{"formula": "orthorhombic KI", "sg": "Immm, #71", "case": "substitutional Se on the I site (Se(I)), (110)-oriented, in-plane biaxial strain of -2.25%, 1 of 16 sites doped", "xc": "SevenNet-l3i5 (machine-learned potential)", "substitutional energy [eV]": 1.8}